Computed values

At the DD-PBE0 on HSE06 geometries level, fluorine on the oxygen site neighboring a gallium vacancy in beta-Ga2O3 (charge +1, spin 3/2, on the Ga site with 4 O at a mean 1.84 Å and the O site with 3 Ga at a mean 1.91 Å, about Cs symmetry, nucleus: Ga with 4 O at 1.82 to 1.87 Å, 1.87 Å from the atom with the most spin, mean of 2 alike) (remark: the ground state is unsure) shows a quadrupole coupling eQVzz/h of ⁶⁹Ga of -20.3 MHz and a net spin on the atom (in its Voronoi cell) of -0.006 electrons.
According to r2SCAN on HSE06 geometries, nitrogen on the gallium site in wurtzite GaN [P63mc] (charge -1, spin 1/2, about Cs symmetry, nucleus: Ga with 4 N at 1.85 to 1.97 Å, 3.65 Å from the atom with the most spin, mean of 2 alike) has a quadrupole coupling eQVzz/h of ⁶⁹Ga of -27.7 MHz and a net spin on the atom (in its Voronoi cell) of 0.000 electrons.
According to PBEsol on HSE06 geometries, iridium on the gallium site in ZnGaInO4 [P2/m] (Ga and Zn ordered in rows, charge +1, spin 1/2, about Cs symmetry, nucleus: Ga with 5 O at 1.85 to 2.20 Å, 3.43 Å from the atom with the most spin, mean of 2 alike) has a quadrupole coupling eQVzz/h of ⁶⁹Ga of -13.0 MHz and a net spin on the atom (in its Voronoi cell) of 0.014 electrons.